DFT results

According to optB88-vdW//rev-vdW-DF2, an adlayer of Cp on Mo(321) (surface cell area 1.67 nm²) (remark: not checked against measurements) has a mean formation energy per adsorbate (0.6 per nm², against CH4(g) and H2(g)) of 3.16 eV, a mean formation energy per adsorbate (1.2 per nm², against CH4(g) and H2(g)) of 3.37 eV, a mean formation energy per adsorbate (1.8 per nm², against CH4(g) and H2(g)) of 3.44 eV, a mean formation energy per adsorbate (2.4 per nm², against CH4(g) and H2(g)) of 3.47 eV, a mean formation energy per adsorbate (3.0 per nm², against CH4(g) and H2(g)) of 3.62 eV and a mean formation energy per adsorbate (3.6 per nm², against CH4(g) and H2(g)) of 3.94 eV. At the r2SCAN+rVV10//rev-vdW-DF2 level, H adatom overlayer on Pt(111) (surface cell area 1.29 nm²) shows a mean formation energy per adsorbate (0.8 per nm², against H2(g)) of -0.61 eV, a mean formation energy per adsorbate (2.3 per nm², against H2(g)) of -0.59 eV, a mean formation energy per adsorbate (4.7 per nm², against H2(g)) of -0.57 eV, a mean formation energy per adsorbate (7.0 per nm², against H2(g)) of -0.56 eV, a mean formation energy per adsorbate (9.3 per nm², against H2(g)) of -0.54 eV and a mean formation energy per adsorbate (11.7 per nm², against H2(g)) of -0.52 eV.